Calculated properties

Within ωB97X-D3(BJ), the gas-phase protolysis Ni(CH2CHCH2)2 + CH3SH → Ni(CH2CHCH2)(CH3S) + CH3CHCH2 is found to have an entropy change of the reaction at 298 K and 1 bar of 20.9 J/(mol K) and a zero-point vibrational energy contribution to the heat of reaction of 5.4 kJ mol⁻¹.
Within ωB97X-D3(BJ), the vapor-phase ligand metathesis of WH2Cl3 with AlH3 giving WH3Cl2 and AlH2Cl (remark: a structure keeps a stray imaginary mode) is found to have an entropy change of the reaction at 298 K and 1 bar of 4.2 J/(mol K) and a zero-point vibrational energy contribution to the heat of reaction of 5.4 kJ mol⁻¹.
Within PBE0-D3(BJ), the gas-phase reaction Ti(SiMe3)(OMe)3 → Ti(OMe)3 + SiMe3 (remark: not checked against measurements) is found to have an entropy change of the reaction at 298 K and 1 bar of 188 J/(mol K).
the gas-phase reaction TaH3(CH3O)2 + H2 → TaH4(CH3O) + CH3OH was studied in ωB97X-D3(BJ), where its entropy change of the reaction at 298 K and 1 bar equals 41.7 J/(mol K) and its zero-point vibrational energy contribution to the heat of reaction equals 14.7 kJ mol⁻¹.
the gas-phase abstraction pathway from SiH(CH3)3 + Br to SiH(CH2)(CH3)2 + HBr was studied in ωB97X-D3(BJ), where its entropy change of the reaction at 298 K and 1 bar equals 42.0 J/(mol K) and its zero-point vibrational energy contribution to the heat of reaction equals -20.2 kJ mol⁻¹.
the gas-phase protolysis Pt(CH3)2(cod) + (CH3)2NNH2 → Pt(CH3N(CH3)NH)(CH3)(cod) + CH4 (cod: 1,5-cyclooctadiene) was studied in ωB97X-D3(BJ), where its entropy change of the reaction at 298 K and 1 bar equals -44.7 J/(mol K) and its zero-point vibrational energy contribution to the heat of reaction equals -4.8 kJ mol⁻¹.
the gas-phase reaction Rh(hfac)(CO)2 + HI → RhI(CO)2 + Hhfac (Hhfac: hexafluoroacetylacetone (enol), hfac: hexafluoroacetylacetonate) was studied in ωB97X-D3(BJ), where its entropy change of the reaction at 298 K and 1 bar equals 55.9 J/(mol K) and its zero-point vibrational energy contribution to the heat of reaction equals 12.4 kJ mol⁻¹.
Within ωB97X-D3(BJ), Ti(CH3)Cl3 + HN(CH3)2 → Ti(N(CH3)2)(CH3)Cl2 + HCl (protonolysis, gas phase) is found to have an entropy change of the reaction at 298 K and 1 bar of -8.1 J/(mol K) and a zero-point vibrational energy contribution to the heat of reaction of -13.1 kJ mol⁻¹.